Calculated properties

Compound; System; Theory; Remark; Lowest frequency of resonant phonon scattering, identified from phase shifts, sharp or broad [THz]
Si; zinc at an interstitial site, neutral; HSE06 (partly with r²SCAN force constants) + T-matrix; "not checked against measurements; from a small supercell, whose images affect the defect strongly"; 2.8